Computed values

crystal, method, remark, result
Lu3Ti on amorphous SiO2, r²SCAN, a learned potential made the glass; the effective work function missed its lab check, work of separation with slabs frozen at the interface geometry 3.100 J m⁻²
a-SiO2–LaPt interface, r²SCAN, a learned potential made the glass, work of separation with slabs frozen at the interface geometry 1.618 J m⁻²
W3Al on amorphous SiO2, r²SCAN, a learned potential made the glass, work of separation with slabs frozen at the interface geometry 1.248 J m⁻²
a-SiO2–Mo3Nb interface, r²SCAN, a learned potential made the glass, work of separation with slabs frozen at the interface geometry 1.837 J m⁻²
a-SiO2–HfZr interface, r²SCAN, a learned potential made the glass; the effective work function missed its lab check, work of separation with slabs frozen at the interface geometry 2.225 J m⁻²
monolayer WS2 on IrTe2, r2SCAN+rVV10, -, unrelaxed interfacial cleavage energy 0.328 J m⁻²; interlayer distance 3.361 angstrom; vacuum-level shift ΔE_vac upon sheet adsorption -0.130 eV
Zr3W on amorphous SiO2, r²SCAN, a learned potential made the glass; the effective work function missed its lab check, work of separation with slabs frozen at the interface geometry 2.701 J m⁻²
IrTe2 contact to 1L-α-In2Se3 (tetrahedral In down), r2SCAN+rVV10, -, unrelaxed interfacial cleavage energy 0.327 J m⁻²; interlayer distance 3.169 angstrom; contact work function 5.075 eV
a-SiO2–NbRu interface, r²SCAN, a learned potential made the glass, work of separation with slabs frozen at the interface geometry 1.535 J m⁻²
a-SiO2–CaIr interface, r²SCAN, a learned potential made the glass, work of separation with slabs frozen at the interface geometry 1.884 J m⁻²
a-SiO2–W3Co interface, r²SCAN, a learned potential made the glass, work of separation with slabs frozen at the interface geometry 1.533 J m⁻²
Ta3Sc on amorphous SiO2, r²SCAN, a learned potential made the glass; the effective work function missed its lab check, work of separation with slabs frozen at the interface geometry 2.877 J m⁻²
a-SiO2–TiY interface, r²SCAN, a learned potential made the glass; the effective work function missed its lab check, work of separation with slabs frozen at the interface geometry 2.524 J m⁻²
a-SiO2–Ti3La interface, r²SCAN, a learned potential made the glass; the effective work function missed its lab check, work of separation with slabs frozen at the interface geometry 2.044 J m⁻²
a-SiO2–CaNb interface, r²SCAN, a learned potential made the glass; the effective work function missed its lab check, work of separation with slabs frozen at the interface geometry 2.310 J m⁻²
a-SiO2–Ti3In interface, r²SCAN, a learned potential made the glass, work of separation with slabs frozen at the interface geometry 1.205 J m⁻²